Simulation summary

r²SCAN gives neutral Sn$_{\mathrm{i}}$ in SnCd$_{6}$O$_{8}$ [Fm-3m] (calculated in a cell of 30 atoms) a largest shift of a host atom of 0.101 Å.

DFT-LDA gives the (110) surface of SrCaAg2 [P4/mmm] (8.0 Å film) a work function of 2.41 eV.

GGA-PBEsol predicts that N substituting for O (site 1 of 4) in TiI2O7 [Cmc21] (1 in 28) has a lattice constant a of 10.24 Å, a lattice constant b of 7.863 Å, a lattice constant c of 7.172 Å, a mean distance from the doped site to its 2 nearest neighbours of 1.938 Å and a change in volume per atom of -0.315 %.

r²SCAN predicts that Ga$_{2}$Mg$_{4}$Sr [Cmmm] has a formation energy of -0.27 eV per atom.

HSE predicts that As$_{\mathrm{N}}$ in Ti$_{4}$BN$_{2}$ [Cmcm] (1 out of 12) has a density of states within about 0.4 eV of the Fermi level of 0.307 states/eV per atom.

GGA-PBEsol gives TiHfGe [P-62m] a volume of 17.3 Å³ per atom.

r²SCAN predicts that Ir$_{3}$Nb(311) surface [Pm-3m] (3.5 Å thick film) has a surface energy of 3.29 J/m².

vdW-DF-cx gives Al$_{2}$Ni(100) surface [Immm] (4.7 Å thick film) a density of states within about 0.2 eV of the Fermi level of 0.376 states/eV per atom.

HSE06+D3(BJ) predicts that Br substituting for Te in SbTeI [C2/m] (1 in 12) (remark: doubtful: it includes the strain energy of another functional's geometry) has a substitution energy of 0.33 eV.

PBEsol+DMFT gives a 2D sheet of Pt$_{2}$MnSe$_{6}$ [C2/m] (2 monolayers) a calculated band gap of 0.59 eV.

DFT-LDA gives NaKPH(11-20) surface [P3m1] (12.4 Å thick film) an ionization potential of 2.90 eV.

GGA-PBEsol predicts that V substituting for Sn in Ba2TiSnO6 [Fm-3m] (1 in 4) has a net spin moment of the cell of 1 μB.

DFT-LDA predicts that ZnNiIrTa [I-4m2] has a density of states within about 0.4 eV of the Fermi level of 0.559 states/eV per atom.

rVV10 gives a 2D sheet of Hf$_{3}$S$_{2}$SeTe$_{3}$ [Cm] (2 monolayers) a density of states within about 0.2 eV of the Fermi level of 0.175 states/eV per atom.

r²SCAN predicts that F$_{\mathrm{C}}$ (next to 3 Al and 3 Zr) in Zr$_{2}$Al$_{4}$C$_{5}$ [R-3m] (1 out of 20) has a substitution energy of -2.83 eV.

GGA-PBEsol gives a (10-11)-oriented slab of Sn$_{4}$Ir$_{3}$ (slab thickness of about 7 Å) (remark: doubtful) a density of states within about 0.2 eV of the Fermi level of 0.453 states/eV per atom.